Calculated properties

Q: What does PBEsol, with HSE06's band energies give for zincite (zinc(II) oxide) (carriers: electrons)?
A: The momentum relaxation time of electrons is 51 fs, the size of the Seebeck coefficient with 10¹⁸ electrons per cm³, by that model is 280 μV/K, the acoustic phonons' share of the electrons' resistance, to the nearest 5% is 25 % and the electrons' density-of-states mass on HSE06's bands is 0.25 mₑ.

Q: What does PBEsol, with HSE06's band energies give for tetragonal AuRbTe$_2$ [P4/mbm, no. 127]?
A: The momentum relaxation time of electrons is 5 fs, the electron mobility from full matrix elements, along the best axis is 38 cm²/(V s), the electrons' density-of-states mass on HSE06's bands is 4.55 mₑ, the size of the Seebeck coefficient with 10¹⁸ electrons per cm³, by that model is 640 μV/K, the weighted electron mobility, the mobility times the density-of-states mass to the power 3/2 is 140 cm²/(V s) and the electron mobility along c is 38 cm²/(V s).